Computed values

Q: What does HSE give for a vacancy of O next to a vacancy of O in HfO2 (Pca21) (charge +1, spin 1/2, on the O site with 3 Hf at a mean 2.10 Å and the O site with 4 Hf at a mean 2.18 Å, about C1 symmetry, nucleus: Hf with 6 O at 2.10 to 2.21 Å, with the most spin) (remark: hardly checked against measurements for such a metal; the electron may be partly the host's own; the orbital term is left out, and may be large; the isotropic part lacks core polarization)?
A: The isotropic ¹⁷⁷Hf hyperfine coupling a is 166 MHz and the axial ¹⁷⁷Hf hyperfine coupling b (A∥ = a + 2b) is 11.7 MHz.